Th3P4-type Nd3Se4(332) slab by r2SCAN+rVV10 => surface energy 0.81 J/m²